Computed values

compound; symmetry; system; theory; remark; result
AlH(CH3)Cl on the Al/Co-terminated (110) surface of CoAl; -; -; detailed balance with unit sticking on rev-vdW-DF2; "this method missed its lab check on binding energies; some starts fell apart, so it may be short-lived"; "base-10 logarithm of the desorption rate constant in s⁻¹ at 200 °C -11.1; base-10 logarithm of the desorption rate constant in s⁻¹ at 300 °C -6.2; base-10 logarithm of the desorption rate constant in s⁻¹ at 400 °C -2.8"
β-ZrF4 (-111) surface; -; reaction Zr(Me2amd)* + 3 F* → Zr vacancy + ZrF3(Me2amd)(g) (Me2amd = N,N'-dimethylacetamidinate) at a top Zr atom (originally bonded to 6 F), 1.80 nm² cell; r2SCAN+rVV10; not checked against measurements; ΔE_des of the etch product 3.23 eV
amorphous TiO2 with 4.1 OH per nm²; -; "reaction C5H13O2Si* + H2 → C5H14O2Si + H* at a full inhibitor layer of trimethoxy(propyl)silane (bound by Si(nPr)(OMe)3 + H* → SiC5H13O2* + CH4O; 2.0 per nm²), 1.46 nm² cell, gas at 10 Pa"; transition-state theory on ωB97M-V//r2SCAN+rVV10; "r2SCAN+rVV10 missed its lab check on layers' densities and losses; one patch of a glass that a learned potential made; the loss may only thin the layer"; "log10 of the net rate per site in s⁻¹ at 150 °C, for this reaction in the absence of competing ones -25.6; log10 of the net rate per site in s⁻¹ at 250 °C, for this reaction in the absence of competing ones -20.2; log10 of the net rate per site in s⁻¹ at 350 °C, for this reaction in the absence of competing ones -16.5; log10 of the net rate per site in s⁻¹ at 450 °C, for this reaction in the absence of competing ones -13.9"
wet-etch reaction in which HF in water breaks the Si-Si bond of silicon modeled as a Si(OH)3-SiH3 cluster; -; 4 further explicit waters, etchant at 1 mol/L, associative path; ωB97M-V/C-PCM//B3LYP-D4; this method missed its lab check; "ΔG‡(25 °C, largest rise from reactants or any earlier minimum) 73.4 kJ/mol; log₁₀(k_TST/s⁻¹) per bond (25 °C, [etchant] = 1 M) -0.1"
Te + Xe system (two neutral atoms in free space); -; lowest electronic state found, spin-unrestricted; scalar-relativistic r2SCAN; spin-contaminated, so the true ground state's may differ; "number of unpaired electrons (n_α − n_β) at r = 0.4 Å 0.00; number of unpaired electrons (n_α − n_β) at r = 0.6 Å 0.00; number of unpaired electrons (n_α − n_β) at r = 0.9 Å 0.00"
the gas-phase reaction SiPh(OMe)3 + NH3 → Si(NH2)(OMe)3 + C6H6; -; -; r2SCAN-D4//PBE0-D3(BJ); not checked against measurements; reaction enthalpy ΔH_r at T = 298 K -58.4 kJ/mol
AlH2 on the Al/Ir-terminated (110) surface of IrAl; -; -; r2SCAN+rVV10//rev-vdW-DF2; "the same calculation in rev-vdW-DF2 missed its lab check; a bond is so stretched that an adsorbate may be little more than its pieces"; formation energy relative to Al(s) and H2(g) -2.22 eV
interstitial Li at the 180° domain wall on (010) in polar orthorhombic (Pca21) Hf0.5Zr0.5O2; -; with the tetragonal pattern reversed and the polar layers in register, which is locally Pbca, cations ordered in planes that alternate along c, charge +1, defect at (0, 0, 0.5) of the non-polar parent's cell, one defect per 53 Å² of wall, wall moving with oxygen crossing the cation plane; HSE06 on r2SCAN+rVV10 geometries; "not checked against measurements; uncorrected for its images' field, which can attract the wall"; "activation energy for the domain wall to step through the defect (easier direction) 0.821 eV; E_b (wall step through the defect, harder direction) 0.851 eV; overall activation energy for the domain wall to cross the defect, easier direction 1.008 eV; E_a for domain-wall motion past the defect (overall, hard direction) 1.009 eV"
gas-phase dissociation AlMe(CF3) → Al(CF3) + CH3; -; -; r2SCAN-D4//ωB97X-D3(BJ); not checked against measurements; bond strength (BDE, 0 K) 2.00 eV
cubic Al; Fm-3m; V_Al-Si_Al complex, in the lowest form on its migration path; DFT-PBEsol; "a rival form or path lies close; this method missed its lab check"; "algebraically smallest eigenvalue of P_ij, the elastic dipole tensor (positive if the crystal expands) -4.6 eV; median of the three elastic dipole tensor eigenvalues (positive when the crystal tends to expand) -3.8 eV; highest principal component of the elastic dipole tensor, P_max (positive for expansion of the host) -3.8 eV"
trigonal Ta2C; P-3m1; H bound to the Ta vacancy, H next to 3 Ta; PBEsol on rescaled r2SCAN geometries; not checked against measurements; "binding energy E_b between the vacancy and the H interstitial (zero-point vibrations omitted, positive if binding is favourable) 0.71 eV; trapping energy of interstitial hydrogen at the vacancy (positive if trapping is favourable, including r2SCAN zero-point energy) 0.68 eV"
Si; Fd-3m; interstitial C at the 90° Shockley partial, Burgers vector 1/6⟨112⟩, line along ⟨110⟩, glide plane (111), core structure: glide set, with the double-period reconstruction, one defect per 15.4 Å of line; HSE06 on r2SCAN geometries; not checked against measurements; "thermodynamically stable defect charge state at the core, midgap Fermi level 0.00 e; lowest-formation-energy charge state in the bulk crystal, E_F at midgap 0.00 e; (+1/0) transition level above the bulk valence band maximum for the defect at the dislocation core 0.16 eV; Fermi level above the bulk VBM at which the defect in the bulk changes between charge states +1 and 0 0.32 eV; Fermi level above the bulk VBM at which the defect in the bulk changes between charge states 0 and -1 1.02 eV"
gaseous SiH3N(C(CH3)(NCH(CH3)2))(CH(CH3)2); -; 10 Pa in 100 Pa of N2; unimolecular rate theory on ωB97M(2)//PBE0-D3(BJ); "the same calculation in ωB97M-V missed its lab check on main-group rates; faster routes may be missing"; "log10(k_max / s⁻¹) for total one-step unimolecular decomposition at 100 °C, with k_max an upper bound -18.6; log10(k_max / s⁻¹) for total one-step unimolecular decomposition at 200 °C, with k_max an upper bound -10.7; log10(k_max / s⁻¹) for total one-step unimolecular decomposition at 300 °C, with k_max an upper bound -5.5; log10(k_max / s⁻¹) for total one-step unimolecular decomposition at 400 °C, with k_max an upper bound -1.9; T(k_tot,upper = 0.01 s⁻¹) for one-step unimolecular decomposition 395 °C"
initially bare TiN(100), then modified (N replaced by O: 2.8 per nm²); -; recoil ejection of O from the surface, kick along the outward normal to the O atom, which has 5 O-Ti bonds to the surface and lies 0.14 Å below the highest atom, 0.71 nm² cell at 0 K; DFT (r2SCAN); not checked against measurements; rigid dissociation energy for loss of neutral O (no atoms relaxed) 8.09 eV
free-standing (-111) slab of monoclinic (P21/c) HfO2 with 6 cation layers; -; bare, doped with 2 Lu for Hf and 1 O vacancy per 44 Å² cell, dopants in the middle layers; one-shot HSE06 on r2SCAN+rVV10 orbitals and geometries; not checked against measurements; solution energy (taking up bixbyite Lu2O3 and giving off monoclinic HfO2) 0.689 eV per Lu
wurtzite GaN co-doped with Li (8.33% of cation sites) and P (8.33% of cation sites); -; stress-free, one quasi-random Ga40Li4P4N48 cell, single domain; DFT-PBEsol; "not checked against measurements; functionals disagree widely"; e33 0.45 C/m2
CH3 on N's site in free-standing monolayer h-BN; -; -; rev-vdW-DF2; "one charge is never the lowest in HSE06 (negative U); the conduction band edge is a weakly bound state; such values missed their lab check"; "E_CBM - E(+/2+) 6.21 eV; E_CBM - E(2-/-) 0.05 eV"
α-cristobalite SiO2(101) with 4.9 single silanols per nm²; -; "Ga atom (in C2H6Ga; bonded to 2 C, and to 2 O of the surface) of the adsorbed product of the step O-H* + GaMe3 → O-GaMe2* + CH4, coverage 0.61 per nm²"; HSE06 ΔSCF on r2SCAN+rVV10 geometries; "not checked against measurements; the product may have lower forms"; Ga 2p3/2 core-level shift (CLS) from gallium coordinated to 3 C in an isolated GaMe3 molecule -0.16 eV
clean Pt(111) surface; -; "reaction Mo(cht)(CO)3 → C10H7MoO3* + H* (by C-H scission; Mo(cht)(CO)3 = tricarbonyl(cycloheptatriene)molybdenum), 1.07 nm² cell, gas at 10 Pa"; transition-state theory on optB88-vdW//r2SCAN+rVV10; "r2SCAN+rVV10 missed its lab check on sticking probabilities; a lower, reacted state exists; crowded by its periodic images; its electronic state is in doubt; the adsorbed molecule has a nearly broken bond"; "activation energy for reaction out of the adsorbed state from the Arrhenius equation at 250 °C 1.14 eV; log10 of the forward rate constant from the adsorbed state (s⁻¹) at 250 °C 3.0"
hexagonal SiC; P6_3mc; substitutional N on the Si site at the (5,3) triple Shockley stacking fault on the (0001) plane, 4H polytype, Zhdanov numbers counted towards the Si face, charge +1, relative to its cubic site in the bulk on the polar fault's lower-energy side; r2SCAN (VASP); "not checked against measurements; uncertain by about 0.01 eV from the potential step across the fault"; "site energy at 0.9 Å from the fault center toward the anion face (cubic stacking) 0.184 eV; site energy ΔE in a hexagonal (h) stacking environment, 1.6 Å from the centre of the planar defect towards the cation-terminated face 0.244 eV; site energy at 3.5 Å from the fault center toward the anion face (cubic stacking) 0.108 eV; E_site at d = 4.1 Å from the fault center (cation-face side, cubic layer) 0.174 eV; site energy ΔE in a hexagonal (h) stacking environment, 14.2 Å from the centre of the planar defect towards the cation-terminated face 0.315 eV"
clean Ru(0001) surface; -; "reaction Ta(NMe2)5 → Ta(NMe2)4* + NMe2* (Ta(NMe2)5 = pentakis(dimethylamido)tantalum) at a full inhibitor layer of acetylacetone (enol) (bound by Hacac → C5H7O2* + ½ H2; 2.5 per nm²), less one molecule per cell,, 1.57 nm² cell"; rev-vdW-DF2//r2SCAN+rVV10; "not checked against measurements; a product has no bond to the surface, and might desorb"; final-state energy with products adsorbed, relative to reactants at infinite separation 0.23 eV
bilayer of WSSe (Se-W-S from the bottom) on MoSSe (S-Mo-Se from the bottom) in AbA AcA stacking; -; sites lettered from the bottom, anions in capitals, strained to a common lattice; DFT (LDA); not checked against measurements; "stacking energy relative to AbA BaB 71.30 meV per unit cell; interlayer distance between facing atomic planes 3.771 angstrom; potential step (top vacuum minus bottom vacuum) 37.6 mV"
gas-phase reaction BBr3(py) → BBr3 + pyridine; -; py: pyridine; a collision-limit estimate on ωB97M(2)//PBE0-D3(BJ); not checked against measurements; "upper-limit estimate of log10(k_∞ / s⁻¹) at T = 200 °C 4.8; upper-limit estimate of log10(k_∞ / s⁻¹) at T = 300 °C 7.2; upper-limit estimate of log10(k_∞ / s⁻¹) at T = 400 °C 8.9"
a-InGaZnO4 (cooling rate 3 K/ps); -; "Ga atom (bonded to 5 O; 2.60 Å from the defect) at interstitial H (charge -1; as a hydroxyl; nearest metals Ga at 2.6 Å, Ga at 2.6 Å, Zn at 3.1 Å, Zn at 3.1 Å and Zn at 3.2 Å)"; HSE06 on r2SCAN geometries; "such values missed their lab check; a learned potential made the glass; metals trap two of the electrons, and in HSE06 such forms are almost never as stable as charge +1; includes a lasting rearrangement of the glass"; gallium-71 quadrupolar coupling C_Q 29.0 MHz
monoclinic CuAl; C2/m; Si_Cu, the 4i Cu site whose nearest neighbor is Al at 2.38 Å, cell with β = 125°; DFT (r2SCAN); not checked against measurements; "formation energy relative to the most stable Si site in the extreme Cu-rich limit, where a native defect has zero formation energy 0.98 eV; formation energy relative to the most stable Si site in the extreme Al-rich limit, where a native defect has zero formation energy 0.25 eV; formation energy relative to the most stable Si site, at the midpoint of the chemical potential range 0.53 eV"
clean Si0.5Ge0.5(001)-2×1; -; gain peak (mostly the Si-H stretch of SiH3 bonded to Si) in the infrared difference spectrum (after less before, reacting groups only, field normal to the surface, 20 cm-1 line width) of the step SiH4(g) → SiH3* + H* (at the two atoms of one dimer (bare Si and bare Si)), 2.5 nm² cell; r2SCAN+rVV10; "not checked against measurements; this method's intensities are noisy on Si and Ge, and weak ones by twofold or more; the product may have lower forms"; IR band strength gained per cell, quoted for a single line with the same peak height 22 km/mol
reaction WOCl4(g) + SiHCl3(g) → WO(SiCl3)Cl3(g) + HCl(g); -; -; transition-state theory with Eckart tunneling on PW6B95-D3(BJ)//ωB97X-D3(BJ); not checked against measurements; "log10(k_∞/cm³ molecule⁻¹ s⁻¹) at 100 °C -35.5; log10(k_∞/cm³ molecule⁻¹ s⁻¹) at 200 °C -31.2; log10(k_∞/cm³ molecule⁻¹ s⁻¹) at 300 °C -28.3; log10(k_∞/cm³ molecule⁻¹ s⁻¹) at 400 °C -26.3"
bilayer of α-In2Se3 (fourfold side up) on α-In2Se3 (fourfold side down) in AbBcA BcAaB stacking; -; sites lettered from the bottom, anions in capitals; r2SCAN+rVV10; not checked against measurements; "interlayer distance between facing atomic planes 3.035 angstrom; interlayer shear frequency ω_S in the rigid-layer model 13.0 cm^-1; wavenumber of the rigid-layer breathing mode 20.4 cm^-1"
HF/H3O⁺-mediated cleavage of the Ti–N bond in aqueous solution (oxidised titanium nitride surface modelled as a TiF3-NH2 cluster); -; 3 further explicit waters, etchant at 1 mol/L, its parts already together, a path on which the metal first binds the new group; ωB97M-V/C-PCM//B3LYP-D4; "this method missed its lab check; the change with temperature is unreliable; the metal has fewer neighbors than in many solids, so may react far more easily than its film; the metal may hold too few waters; ωB97M-V's barriers on metals are below measured ones"; log10 of the per-bond transition state theory rate in s⁻¹ at 80 °C with 1 M preformed etchant complex 2.0
the reaction H2* + O* → OH* + H* on Mo(321); -; -; RPBE//rev-vdW-DF2; -; ΔE‡ from the separately adsorbed reactants 0.80 eV
gas-phase reaction In(SiCl3)Cl2 → InCl2 + SiCl3; -; -; a collision-limit estimate on ωB97M-V//PBE0-D3(BJ); not checked against measurements; "upper-limit estimate of log10(k_∞ / s⁻¹) at T = 200 °C -8.8; upper-limit estimate of log10(k_∞ / s⁻¹) at T = 300 °C -3.9; upper-limit estimate of log10(k_∞ / s⁻¹) at T = 400 °C -0.5"
Ruddlesden-Popper-type Sr5Ti4O13; -; (001) film at +1% biaxial strain, space group Cmc21, the ideal Ruddlesden-Popper cell's axes a ≤ b; DFT (LDA); "not checked against measurements; functionals disagree on how polar it is; its symmetry isn't settled"; "average polar displacement of Ti along a 0.029 angstrom; average b-axis polar displacement of titanium atoms 0.029 angstrom; mean polar displacement Δ_Ti along c 0.000 angstrom"